Task: estimate the DFT (PBEsol) result for a (010) slab of Y6C2NTe3 in C2/m (t_film = 16.9 Å).
Answer: work function φ 3.3 eV